Computed values

| Formula | Symmetry | System | Method | Result |
|---|---|---|---|---|
| tetragonal CsCuC2 | P4/mmm | - | GW (G0W0 from HSE06) | computed min. direct gap 3.720 eV |
| trigonal CsGaAsH | P3m1 | - | r²SCAN | computed VBM–CBM gap 1.26 eV |
| monoclinic CsKWO2F4 | Cm | (001) plane strained biaxially by +1.5% | RS-DDH | computed VBM–CBM gap 6.90 eV |
| tetragonal PdCuAl2 | P4/mmm | - | GGA-PBEsol | lowest optical phonon frequency at Γ (imaginary shown as negative) 80.95 1/cm |